Calculated properties

Calculations on RbLaS2 in R-3m, #166 (under biaxial strain of -2% in the (0001) plane) with WC yield an energy relative to the unstrained cell of 7.164 meV/atom and a mean in-plane stress, positive in tension of -1.801 GPa.
With MACE-MPA-0 (machine-learned potential), we obtain for Ga5AlP5As in Cm, #8 (under biaxial strain of +0.5% in the (001) plane) an energy relative to the unstrained cell of 0.425 meV/atom and a mean in-plane stress, positive in tension of 0.619 GPa.
With MACE-MPA-0 (machine-learned potential), we obtain for Heusler Ni2MnSn in Fm-3m, #225 (biaxially strained by -2.25% in the (111) plane, cell otherwise fixed) an energy relative to the unstrained cell of 16.89 meV/atom and a mean in-plane stress, positive in tension of -9.191 GPa.
Calculations on Cd5ZnS6 in P3m1, #156 (under biaxial strain of -1% in the (0001) plane) with CHGNet 0.3.0 (machine-learned potential) yield an energy relative to the unstrained cell of 0.880 meV/atom and a mean in-plane stress, positive in tension of -0.489 GPa.